First-principles data

When chalcopyrite MgSiAs2 (space group I-42d) is calculated with r²SCAN, the donor level depth EC − ED (hydrogenic model) is 42.5 meV, the aB* of a hydrogen-like donor is 15.6 Å and the static dielectric constant for point-charge screening is 10.8.

We ran r²SCAN on chalcopyrite MgGeAs2 and found that its donor level depth EC − ED (hydrogenic model) is 10.0 meV, its aB* of a hydrogen-like donor is 59.4 Å and its static dielectric constant for point-charge screening is 12.1.

When AgZn2GaO4 (space group I-42m) is calculated with r²SCAN, the donor level depth EC − ED (hydrogenic model) is 29.0 meV, the aB* of a hydrogen-like donor is 25.0 Å and the static dielectric constant for point-charge screening is 9.9.

When NaNbO3 (space group R3c) is calculated with r²SCAN, the donor level depth EC − ED (hydrogenic model) is 34.0 meV, the aB* of a hydrogen-like donor is 5.0 Å and the static dielectric constant for point-charge screening is 38.8.